{"formula": "3C-SiC", "sg": "F-43m", "case": "K on C's site, charge +3, no free-carrier scattering, 1e20 defects/cm³", "xc": "r2SCAN + T-matrix and Boltzmann transport", "remark": "this method missed its lab check on dopants that give free carriers; the defect's scattering is probably a little low", "average rate of phonon scattering by defects at 2 THz [ns⁻¹]": 1.2, "average rate of phonon scattering by defects at 3 THz [ns⁻¹]": 330, "average rate of phonon scattering by defects at 4 THz [ns⁻¹]": 35, "average rate of phonon scattering by defects at 6 THz [ns⁻¹]": 42, "average rate of phonon scattering by defects at 8 THz [ns⁻¹]": 140, "average rate of phonon scattering by defects at 12 THz [ns⁻¹]": 150}
{"formula": "corundum-type gallium oxide", "case": "substitutional Sn on the Ga site (Sn_Ga), q = +1, n_def = 1 × 10²⁰ cm⁻³, no scattering by free carriers", "xc": "PBEsol (partly with r2SCAN force constants) + T-matrix and Boltzmann transport", "remark": "the same calculation in r2SCAN missed its lab check on dopants that give free carriers; the defect's scattering is probably a little low", "average rate of phonon scattering by defects at 1.5 THz [ns⁻¹]": 0.28, "average rate of phonon scattering by defects at 2 THz [ns⁻¹]": 1.0, "average rate of phonon scattering by defects at 3 THz [ns⁻¹]": 11, "average rate of phonon scattering by defects at 4 THz [ns⁻¹]": 37, "average rate of phonon scattering by defects at 6 THz [ns⁻¹]": 24, "average rate of phonon scattering by defects at 8 THz [ns⁻¹]": 67}